DFT results

[r2SCAN+rVV10] K3NpSn2Se6 (C2/m, no. 12), Np-237 Mossbauer data: isomer shift against NpAl2 (Np) = -2 mm/s